DFT results

At the HSE06 level, Al on Si's site next to Al on Si's site in diamond cubic Si (Fd-3m) (net spin 1 μB at charge -1 and 0 μB at charge -2) (remark: the pair isn't bound at some charges; such values missed their lab check) shows a reorganisation energy λ for q = -1, starting at the q = -2 equilibrium geometry of 0.18 eV, a Huang–Rhys factor S for relaxation in charge state -1 from the geometry of charge state -2 of 6.4, an effective harmonic phonon energy of the q = -1 potential energy curve in the -1/-2 configuration coordinate diagram of 28 meV, a reorganisation energy λ for q = -2, starting at the q = -1 equilibrium geometry of 0.20 eV, a Huang–Rhys factor S for relaxation in charge state -2 from the geometry of charge state -1 of 6.0 and an effective harmonic phonon energy of the q = -2 potential energy curve in the -1/-2 configuration coordinate diagram of 32 meV.

At the DD-r2SCAN level, a substitutional molybdenum impurity at the zinc site (Mo<sub>Zn</sub>) in zincite (zinc oxide) (net spin 1 μB at charge +3 and 2 μB at charge +2) (remark: such values missed their lab check) shows a reorganisation energy λ for q = +3, starting at the q = +2 equilibrium geometry of 1.04 eV, a Huang–Rhys factor S for relaxation in charge state +3 from the geometry of charge state +2 of 29, an effective harmonic phonon energy of the q = +3 potential energy curve in the +3/+2 configuration coordinate diagram of 32 meV, a reorganisation energy λ for q = +2, starting at the q = +3 equilibrium geometry of 1.11 eV, a Huang–Rhys factor S for relaxation in charge state +2 from the geometry of charge state +3 of 30 and an effective harmonic phonon energy of the q = +2 potential energy curve in the +3/+2 configuration coordinate diagram of 33 meV.